compound; symmetry; system; lab value; method; remark; result
Si2Ge3C; Imm2; at p = 20 GPa; -; DFT (PBEsol); without LO-TO splitting; highest zone-center phonon 754 cm-1
HfMoGe; Pnma; -0.5% biaxial strain parallel to (010); -; HSE06 hybrid DFT; -; "density of states within about 0.4 eV of the Fermi level 0.321 states/eV per atom; energy relative to the unstrained cell 0.679 meV/atom; mean in-plane stress, positive in tension -1.356 GPa"
Y2Zr2Ir4AlGa; C222; -; -; HSE06 hybrid DFT; -; volume 20 Å³/atom
Na2LiAs; P63/mmc; -; -; PET-MAD-S 1.6+D3(BJ) (machine-learned potential); -; formation energy -0.7 eV/atom
NaLiCo2O4; R-3m; 2:2 superlattice; -; PET-MAD-S 1.6+D3(BJ) (machine-learned potential); -; volume 9 Å³/atom
GaAl3N3P; Amm2; -1.5% uniaxial strain along [010], other dimensions held; -; r2SCAN meta-GGA; -; "energy relative to the unstrained cell 2.903 meV/atom; uniaxial stress, positive in tension -4.765 GPa"
SrBaTi2N4; P4mm; -; -; HLE17; doubtful; electron effective mass 0.37 m_e
ordered PbS0.2Te0.8; C2/m; -; -; optB88-vdW; -; volume 35 Å³/atom
cubic antiperovskite Ca3GeO; Pm-3m; +1.5% strain along the [001] axis, no transverse cell relaxation; -; HSE06 hybrid DFT; -; lowest optical phonon at the zone centre (negative if imaginary) 100.1 cm⁻¹
Y2S2Se; Immm; -; -; r2SCAN meta-GGA; -; "density 3.858 g/cm³; mean distance to the nearest neighbour 2.753 Å; lattice constant a 4.034 Å; lattice constant b 5.380 Å; lattice constant c 12.73 Å; mean distance from the Y site to its 6 nearest neighbours 2.774 Å"
AlB2-type HfB2; P6/mmm; -; resistivity 10 μΩ cm; DFT (PBEsol); -; "resistivity from phonons at 300 K (in the basal plane) 4.434 μΩ cm; electron-phonon coupling constant λ 0.122; electrons' mean free path at 300 K 48.50 nm"
Zr2Sn; I4/mcm; -; -; HISS; -; volume 23 Å³/atom